DFT results

Crystal, System, Method, Remark, IR intensity per cell with the field normal to the surface [km/mol]
α-cristobalite SiO2(101) with 4.9 single silanols per nm², "band of the Si-O stretch of OH bonded to Si (mixed with the bend of OH bonded to Si; motion of the slab's own bonds; 6 modes per cell) at the reacting site before the step O-H* + SiMe3(OEt) → O-SiMe2(OEt)* + CH4, 1.6 nm² cell", PBEsol, not checked against measurements, 390